Simulation summary

[HSE06 on r2SCAN geometries] indium(III) phosphide (space group F-43m), Si substituting for P at the In core of the Lomer edge dislocation, Burgers vector 1/2⟨110⟩, line along ⟨110⟩, glide plane (001), core structure: 5/7 ring, one defect per 16.7 Å of line (remark: the same calculation in r2SCAN missed its lab check in Si; the core shifts or is rebuilt, so it depends on the defects' spacing; includes the potential of a charged line, which depends on the cell; the crystal between the cell's cores is strongly sheared): binding energy to the dislocation (positive if they attract, Fermi level 0.59 eV above the valence band) = 0.92 eV, binding energy to the dislocation (positive if they attract, Fermi level 0.91 eV above the valence band) = 0.56 eV